1. the reaction SiH3* → SiH2* + H* on Ru(0001): optB88-vdW//rev-vdW-DF2 (remark: not checked against measurements) ΔE_rxn (species adsorbed separately) -0.13 eV